Calculated properties

At the level of a mean-field microkinetic model on r2SCAN+rVV10//rev-vdW-DF2 (worse than guessing on published processes), thermal ALD of copper films on the Cu(111) substrate by sequential exposures to [Cu(acac)2] and H2O2 (doses: 10 Pa for 2 s then 100 Pa for 10 s, with 5 s purges, acac: acetylacetonate) (remark: this model missed its lab check; the precursor already loosens a ligand as it lands; the model has no sink for the precursor's carbon, so any that stays limits growth; saturation is unsure, as dense layers rebuild the surface; unlimited, CVD-like growth from an endless supply of gas, with solid C favoured) shows a net GPC (Cu, 400 °C) of 99 atoms/nm².